First-principles data

DFT-r2SCAN predicts that interstitial F at the coincidence interface of Al3Sc(111) with O-terminated α-quartz SiO2(0001) (1 solute per 0.87 nm², 3:4 surface unit cell match, twist angle 30°, SiO2 strain 1.7% and 1.7%) (remark: not checked against measurements; an idealized interface, with no sites tried inside the SiO2; the partner has distorted; a lower structure may exist) has a most negative segregation energy from an interstitial site in bulk Al3Sc (negative if segregation is favoured) of -3.63 eV. DFT-PBEsol gives the F interstitial at the coincidence-lattice interface between Al3Sc(111) and N-terminated TiN(111) (1 solute per 0.87 nm², 1:4 surface unit cell match, twist angle 0°, TiN strain -3.4% and -3.4%) (remark: not checked against measurements; an idealized interface, with no sites tried inside the TiN) a most negative segregation energy from an interstitial site in bulk Al3Sc (negative if segregation is favoured) of -1.02 eV. DFT-r2SCAN gives interstitial C segregated to the Al3Sc(111)/WC-structured TaN(0001) interface with Ta termination of the TaN (1 solute per 0.87 nm², 1:4 surface unit cell match, twist angle 0°, TaN strain -1.6% and -1.6%) (remark: not checked against measurements; an idealized interface, with no sites tried inside the TaN) a most negative segregation energy from an interstitial site in bulk Al3Sc (negative if segregation is favoured) of -0.63 eV. DFT-PBEsol gives interstitial O at the Σ3 (112)[1-10] symmetric tilt grain boundary in L12 Al3Sc (area per solute atom of 1.64 nm²) (remark: not checked against measurements) a most negative segregation energy from an interstitial site in bulk Al3Sc (negative if segregation is favoured) of -1.11 eV. RPBE predicts that interstitial H at the metastable form of the coincidence interface of Al3Sc(111) with N-terminated wurtzite AlN(000-1) (1 solute per 1.16 nm², 4:13 surface unit cell match, twist angle 13.9°, AlN strain 3.2% and 3.2%) (remark: not checked against measurements; an idealized interface, with no sites tried inside the AlN; the clean interface may be only metastable) has a most negative segregation energy from an interstitial site in bulk Al3Sc (negative if segregation is favoured) of -1.11 eV. r2SCAN+rVV10 gives interstitial N at the coincidence interface of Al3Sc(111) with two sheets of graphene (most stable interstitial site, one solute atom per 0.87 nm², matched at 3:16 surface cells, rotated by 30°, graphene strained by 1.8% and 1.8%) (remark: not checked against measurements; an idealized interface, with no sites tried inside the graphene) an E_seg relative to a bulk Al3Sc interstitial site (negative = bound) of -0.61 eV. DFT-r2SCAN gives interstitial N at the coincidence interface of Al3Sc(111) with Si-terminated 3C-SiC(111) (most stable interstitial site, one solute atom per 1.16 nm², matched at 4:13 surface cells, rotated by 13.9°, SiC strained by 4.1% and 4.1%) (remark: not checked against measurements; an idealized interface, with no sites tried inside the SiC) an E_seg relative to a bulk Al3Sc interstitial site (negative = bound) of -1.86 eV. DFT-PBEsol predicts that interstitial B at the coincidence interface of Al3Sc(111) with Ti(0001) (one solute atom per 0.87 nm², matched at 1:4 surface cells, rotated by 0°, Ti strained by -1.6% and -1.6%) (remark: not checked against measurements; an idealized interface, with no sites tried inside the Ti) has a most negative segregation energy from an interstitial site in bulk Al3Sc (negative if segregation is favoured) of -1.22 eV. DFT-r2SCAN gives the B interstitial at the coincidence-lattice interface between Al3Sc(111) and Ru(0001) (0.87 nm² of interface per solute atom, supercell with 3:13 surface cells, rotation angle 16.1°, in-plane strains in Ru of 2.7% and 2.7%) (remark: not checked against measurements; an idealized interface, with no sites tried inside the Ru) a most negative segregation energy from an interstitial site in bulk Al3Sc (negative if segregation is favoured) of -1.38 eV.